r2SCAN+rVV10 run on chalcopyrite copper indium telluride finished: elastic constant (C11) = 70.1 GPa, elastic constant (C12) = 43.7 GPa, elastic constant (C13) = 42.9 GPa, elastic constant (C33) = 69.4 GPa, elastic constant (C44) = 29.9 GPa, elastic constant (C66) = 30.3 GPa
DFT-r2SCAN run on Sc3IrGaAl2Ge2 (Amm2) (remark: metallic, and in good metals electrons carry most of the heat) finished: electronic thermal conductivity by Wiedemann Franz at 300 K = 17 W/(m K), bulk over shear modulus = 1.42, longitudinal sound speed = 5.93 km/s, transverse sound speed = 3.58 km/s, mean sound speed = 3.95 km/s, Debye temperature = 454 K, minimum lattice thermal conductivity = 1.1 W/(m K)